DFT results

[DFT-r2SCAN] Ga₂O₇Si₂ (Fd-3m), at 6 GPa: hole effective mass mh* harmonically averaged over directions = 1.476 mₑ